formula  symmetry  system  functional  remark  workfunction [eV]
Cr2Fe5(0 0 1) surface  I4/mmm  9.6 Å film  GGA-PBEsol  -  4.1
Ru6Pt  C2/m  (100) surface, 8.8 Å film  GGA-PBEsol  -  4.8
Mg3PtPd2(1 1 0) surface  P4/mmm  12.7 Å film  GGA-PBEsol  -  4.1
V2Al3  -  (100) film, about 9 Å thick ({310} on the underlying cubic axes), with Ga for the outermost Al  r2SCAN meta-GGA  -  3.9
V5Ni  Cmmm  (010) surface, 12.0 Å film  v2-sregTM  -  4.8
LaFeIrSi2  I-4m2  (100) surface, 10.2 Å film  HSE06 hybrid DFT  doubtful  3.8
MgZrPdAg  F-43m  (110) surface, 4.6 Å film  r2SCAN+SOC  -  4.0
Ca3Pd4Sn2(0 1 0) surface  C2/m  6.8 Å film  HISS  -  3.5
Ir4Co  -  (0001)-oriented film, about 11 Å thick ({111} on the underlying cubic axes), with Pt for the outermost Ir  LDA+SOC  -  5.9
CoPtNi2Al2  P4mm  (110) surface, 8.0 Å film  HSE06 hybrid DFT  doubtful  4.8
Ti4ZnGeC2(11-20) surface  P-6m2  6.1 Å film  HSE06 hybrid DFT  -  3.4
Nb8Au(1 0 0) surface  I4/mmm  9.7 Å film  r2SCAN meta-GGA  -  3.8
Sc2TaNbGe2(0 0 1) surface  P-4m2  7.4 Å film  v2-sregTM  -  2.6
Ni5Zn2As(1 0 0) surface  I4/mmm  9.0 Å film  GGA-PBEsol  -  4.7
TaWMo  I4mm  (100) surface, 12.7 Å film  DFT-LDA  -  3.9
Sc2PdSi2  -  (100)-oriented film, about 13 Å thick (on the ordered crystal's own axes)  HSE06 hybrid DFT  -  3.7